Simulation summary

Task: estimate the PBE+D4 result for P on the Si site (P_{Si}) (next to 2 C) in Si3C (space group P-4m2, tetragonal) (with 4.17% phosphorus).
Answer: density of states within about 0.4 eV of the Fermi level 0.106 states/eV per atom

Task: estimate the LDA result for a neutral C interstitial in MoSiC2 (space group P63mc) (32-atom cell).
Answer: density of states within about 0.4 eV of the Fermi level 0.463 states/eV per atom

Task: estimate the PBE result for HfZr3N4 (space group Pm-3m, cubic).
Answer: density of states within about 0.4 eV of the Fermi level 0.335 states/eV per atom, energy of mixing from HfN and ZrN in the Fm-3m structure 0.955 meV/atom, shear modulus (Hill average) 150.8 GPa, Young's modulus (Hill average) 378.1 GPa, Poisson's ratio (Hill average) 0.253 and longitudinal speed of sound in a polycrystal 7.213 km/s

Task: estimate the LDA result for a neutral native B interstitial (B_{i}) in VBC (space group P-6m2, hexagonal) (simulation box of 36 atoms).
Answer: density of states within about 0.4 eV of the Fermi level 0.547 states/eV per atom

Task: estimate the rSCAN result for Ge on the Si site (Ge_{Si}) (site 1 of 2) in PtPdSi2 (space group P2_1/m, monoclinic) (with 6.25% germanium).
Answer: density of states within about 0.4 eV of the Fermi level 0.246 states/eV per atom

Q: What does PBE+D3(BJ) give for a neutral Mo-site vacancy (V_{Mo}) (site 1 of 2) in Mo3ReS8 (space group Imm2, orthorhombic) (simulation box of 24 atoms)?
A: The density of states within about 0.4 eV of the Fermi level is 0.459 states/eV per atom.

Q: What does optB88-vdW give for moncheite (PtTe2) (remark: doubtful: the average over energy may be far from the value at the Fermi level itself, and can even change the other way)?
A: The density of states within about 0.4 eV of the Fermi level is 0.373 states/eV per atom.

Task: estimate the r²SCAN+D3(BJ) result for a neutral Li-site vacancy (V_{Li}) (site 2 of 2) in LiCdGa2 (space group P2/m, monoclinic) (simulation box of 24 atoms) (remark: doubtful: the k-mesh, or the interpolation on it, may be too coarse).
Answer: density of states within about 0.4 eV of the Fermi level 0.295 states/eV per atom